Computed values

compound; space group; theory; average volume per atom [A^3/atom]
PbSbTe; P3m1, #156; r²SCAN+rVV10; 33.3